First-principles data

Compound & Space group & Functional & N(E) within ~0.2 eV of E$_F$ [states/eV per atom] \\
\hline
La$_2$Fe$_2$Al$_2$C (lanthanum iron aluminum carbide) & C2/m & BLYP & 0.687 \\